We ran PET-MAD-S 1.6 (machine-learned potential) on tetragonal MgBa5 (#123) and found that its shear modulus (Hill average) is 6.58 GPa, its Young's modulus (Hill average) is 15.67 GPa, its elastic constant C11 is 17.88 GPa, its elastic constant C12 is 2.65 GPa, its elastic constant C13 is 5.78 GPa and its elastic constant C33 is 12.08 GPa. We ran SevenNet-l3i5 (machine-learned potential) on orthorhombic Ga2IrZr (#63) and found that its shear modulus (Hill average) is 14.35 GPa, its Young's modulus (Hill average) is 41.68 GPa, its Poisson's ratio (Hill average) is 0.452, its longitudinal speed of sound in a polycrystal is 3.983 km/s, its transverse speed of sound in a polycrystal is 1.181 km/s and its elastic Debye temperature is 155.7 K. When orthorhombic P4N6O (#58) is calculated with PET-OMAD-S (machine-learned potential), the volume is 13.2 Å³/atom. When boron incorporated on the carbon sublattice in tetragonal CoYC (#131) (sublattice concentration 1/8) is calculated with r2SCAN meta-GGA, the substitution energy is 0.82 eV. When the (010) surface plane of monoclinic Zn2Fr2Te3 (#12) (4.5-Å-thick slab) is calculated with HSE06 hybrid DFT (remark: doubtful: the cells may differ in a second way, such as a distortion that only some of them made, so their differences needn't come from the stated change), the ionization energy is 4.79 eV. We ran GGA-PBEsol on Sr2MgRh4Ge3 (C222) and found that its density of states within about 0.4 eV of the Fermi level is 0.428 states/eV per atom. When monoclinic SnCuAgTe3 (#11) is calculated with PET-OMat-S (machine-learned potential), the bulk modulus is 38 GPa. When SrB2C2 (P4/mbm) is calculated with GGA-PBEsol, the bulk modulus is 134 GPa. When the (100) surface plane of tetragonal Rh2LaSi2 (#139) (8.2-Å-thick slab) is calculated with r2SCAN meta-GGA, the calculated band gap is 0.00 eV. When neutral interstitial nitrogen in hexagonal NbN (#189) (36-atom supercell) is calculated with r2SCAN meta-GGA, the largest shift of a host atom is 0.093 Å. When the (10-10) surface plane of rhombohedral Mo7Ta (#166) (3.9-Å-thick slab) is calculated with r2SCAN meta-GGA, the surface energy is 3.13 J/m2. We ran HSE06 hybrid DFT on Pt5Pd2Zn (Pbam) (remark: doubtful: the cells may be in different spin or electronic states, so their differences needn't come from the stated change) and found that its density of states within about 0.4 eV of the Fermi level is 0.787 states/eV per atom. We ran r2SCAN+D3(BJ) on a 2D sheet of monoclinic Sn2SSe3 (#8) (layer number N = 1) and found that its cleavage energy is 0.29 J/m2. When Ir12Cu12Al23Ga (Cmm2) is calculated with HSE06 hybrid DFT, the density of states within about 0.4 eV of the Fermi level is 0.064 states/eV per atom. When monoclinic Co4Ti3ZrGe4 (#8) is calculated with HSE06 hybrid DFT, the density of states within about 0.4 eV of the Fermi level is 0.446 states/eV per atom and the energy of mixing from TiCoGe and ZrCoGe in the P63mc structure is -2.033 meV/atom. We ran r2SCAN meta-GGA on triclinic CoCuCl3I (#1) and found that its density of states within about 0.4 eV of the Fermi level is 0.610 states/eV per atom, its spin polarisation near the Fermi level is -59.48 % and its largest spin moment on one atom is 2.605 μB. We ran MACE-MPA-0 (machine-learned potential) on a neutral magnesium monovacancy in tetragonal Zn2CdMgO4 (#121) (supercell size: 32 atoms, reference: pure elements) and found that its formation energy is 7.18 eV. When hexagonal AlZr4C2Sb (#187) is calculated with PET-MAD-S 1.6 (machine-learned potential), the volume is 17.6 Å³/atom. We ran GGA-PBEsol on a (001) slab of NbTi2Ge6 (thickness ≈ 14 Å, indexed as {0001} in the underlying hexagonal cell, Mo substituted for the outermost Ti) and found that its work function is 4.56 eV. When triclinic CuLi5O4 (#2) is calculated with HSE06 hybrid DFT, the lattice constant a is 3.417 Å, the lattice constant b is 4.843 Å, the lattice constant c is 5.504 Å, the density is 3.058 g/cm³, the mean distance to the nearest neighbour is 1.884 Å and the shortest distance between two atoms is 1.840 Å. When the (001) surface plane of monoclinic Al2PdLa2 (#12) (9.2-Å-thick slab) is calculated with HISS (remark: doubtful: the cells may differ in a second way, such as a distortion that only some of them made, so their differences needn't come from the stated change), the work function is 2.92 eV. We ran PET-OMat-S (machine-learned potential) on rhombohedral AgCo2Ir (#166) and found that its elastic constant C44 is 43.24 GPa, its Poisson's ratio (Hill average) is 0.313, its longitudinal speed of sound in a polycrystal is 4.599 km/s, its transverse speed of sound in a polycrystal is 2.400 km/s and its elastic Debye temperature is 334.3 K. We ran r2SCAN+rVV10 on a neutral carbon interstitial in orthorhombic Ni10ScLa (#47) (supercell size: 24 atoms, reference: pure elements) (remark: doubtful: it includes the strain energy of another functional's geometry) and found that its formation energy is 1.23 eV. We ran GGA-PBEsol on Mn substituting for Ir (site 1 of 2) in TaIr (Pmma) (1 in 12) and found that its density of states within about 0.4 eV of the Fermi level is 0.836 states/eV per atom. We ran r2SCAN meta-GGA on a neutral Ag-on-Ca antisite in SrCaAgBi (F-43m) (32-atom cell) and found that its mean outward shift of the defect site's first shell of neighbours is -0.047 Å and its largest shift of a host atom is 0.078 Å. We ran HSE06 hybrid DFT on a (111) slab of GaMg3 (ca. 12 Å thick, outermost gallium exchanged for aluminum) (remark: doubtful) and found that its density of states within about 0.2 eV of the Fermi level is 0.311 states/eV per atom. We ran r2SCAN+SOC on a neutral Ca vacancy (site 2 of 2) in Ca2BiSb (R3m) (32-atom cell) and found that its density of states within about 0.4 eV of the Fermi level is 0.234 states/eV per atom. We ran GGA-PBEsol on orthorhombic Cr2W3V3 (#71) and found that its volume is 13.5 Å³/atom. When a neutral silicon monovacancy in hexagonal SiBi3O7 (#173) (44-atom supercell) is calculated with r2SCAN meta-GGA, the mean outward shift of the defect site's first shell of neighbours is 0.465 Å and the largest shift of a host atom is 0.947 Å. When a neutral Ga vacancy (10-fold site) in BaZn2Ga6 (P4/mmm) (36-atom cell, from the pure elements) is calculated with PET-OMat-S (machine-learned potential), the formation energy is 0.17 eV. We ran r2SCAN+SOC on aluminum on a lattice site in cubic Au (#229) (sublattice concentration 1/32) and found that its density of states within about 0.4 eV of the Fermi level is 0.287 states/eV per atom. When cadmium incorporated on the aluminum sublattice in tetragonal AlFe2Ti (#123) (12.5% Cd-doped) is calculated with AM05, the density of states within about 0.4 eV of the Fermi level is 0.969 states/eV per atom, the net spin moment of the cell is 6.707 μB and the largest spin moment on one atom is 0.639 μB.